Task: estimate the r2SCAN with HSE06 band edges result for W on Ta's site in BaTa2O6 [P-31m] (in the growth that favours it most).
Answer: formation energy with Fermi level at valence band top (charge +1) -3.01 eV, formation energy with Fermi level at valence band top (charge 0) 0.97 eV, formation energy with Fermi level at valence band top (charge -1) 5.42 eV, formation energy with Fermi level at valence band top (charge -2) 10.68 eV and formation energy with Fermi level at valence band top (charge -3) 16.58 eV

Task: estimate the r²SCAN result for the 197Au Mössbauer spectrum of Y2Pt3AuSn4 [P-4m2].
Answer: quadrupole splitting (Au) -0.69 mm/s, field gradient Vzz (Au) -6.55 ×10²¹ V/m² and field gradient's asymmetry (Au) 0.00

Task: estimate the r2SCAN + spin-orbit coupling result for Fe<sub>2</sub>Pd<sub>2</sub>Au [C2/m].
Answer: magnetic anisotropy constant 0.65 MJ/m³, magnetic anisotropy energy 0.15 meV per magnetic atom, magnetic anisotropy field 1.5 T, magnetic hardness parameter 0.80 and bound on the energy product 252 kJ/m³

Q: What does r2SCAN + spin-orbit coupling give for BiSb<sub>3</sub>Te<sub>3</sub>S<sub>3</sub> [Cm] (remark: The undoped crystal's own electrons and holes change the coefficient by 10 μV/K or more up to 10¹⁸ per cm³ at 300 K, up to 10¹⁹ at 600 K and up to 10¹⁹ at 900 K, and the second set's often at heavier doping and lower temperature too. Those values hang on the gap, and on giving electrons and holes the same relaxation time. r2SCAN usually makes a gap too narrow. HSE06 gives these bands a gap of 0.27 eV)?
A: The undoped Seebeck coefficient (best conducting, 900 K) is -40 μV/K.